DFT results

CdSnO₃ [No. 161] / PBEsol+D3 / formation energy: -1.55 eV/atom
KLi₆IrO₆ [No. 166], neutral vacant O site (Va_O), 28-atom cell / LDA / density of states within about 0.4 eV of the Fermi level: 0.367 states/eV per atom / spin polarisation near the Fermi level: -58.45 % / net spin moment of the cell: 4 μB / largest spin moment on one atom: 1.306 μB
La4Fe4Si5Ge3 [Cm] / r²SCAN / mean distance from Si to its 3 nearest neighbours: 2.403 Å / mean distance from Ge to its 3 nearest neighbours: 2.497 Å
CdI₂ [No. 166], 2D sheet, 3 layers / LDA / ionization energy: 6.34 eV